Compound & Symmetry & Functional & Result \\
\hline
Y2Zn16Si & R3m & r2SCAN & nearest-neighbour bond length d(Zn–Si) 2.49 Å; shortest Zn–Zn distance 2.52 Å; nearest-neighbour bond length d(Y–Si) 2.95 Å; nearest-neighbour bond length d(Y–Zn) 3.10 Å \\
Mn1 Rb1 S4 Tl2 & I-42m & r²SCAN+rVV10 & net spin moment 0.00 μB per atom \\